First-principles data

orthorhombic potassium lutetium copper sulfide (KLu₂CuS₄) [Cmcm] by r2SCAN → bulk modulus 61 GPa
rhombohedral scandium chromium oxide (Sc₂Cr₃O₁₂) [R3̄] by r2SCAN+rVV10 → bulk modulus 18 GPa